orthorhombic CdZnPt4Ca4 in Pmmn, (2+2) SL
functional: r2SCAN
formation energy: -0.92 eV per atom

monoclinic Sn4RbCs3Sb4 in Cm
functional: MACE-MPA-0 (machine-learned potential)
bulk elastic modulus: 18 GPa

LuOBr, sheet, two layers, parallel, Br over O
functional: r2SCAN+D3(BJ)
interlayer binding energy Eb of the two sheets: 0.252 J/m²

monoclinic NiCoIr2Cr2 in Pm, (1+1) SL
functional: PBEsol
near-Fermi-level density of states (DOS, window half-width ≈ 0.4 eV): 0.984 states/eV per atom

trigonal Ni4PdFe in P-3m1, (1+1) SL
functional: MACE-MPA-0 (machine-learned potential)
mean atomic volume: 12.1 A^3/atom

orthorhombic WHfSi in Pnma
functional: SG4
589 nm reflectivity: 51.99 %
optical constant n at 589 nm: 3.883
Im(ñ) at 589 nm: 2.917
optical constant n at 193 nm: 2.000
Im(ñ) at 193 nm: 2.263

monoclinic Co4Ir in C2/m
functional: PET-OMat-S (machine-learned potential)
mean atomic volume: 11.7 A^3/atom

orthorhombic CdZnCr2Hf4 in Pmmm, (1+1) SL
functional: HSE06
formation energy: 0.21 eV per atom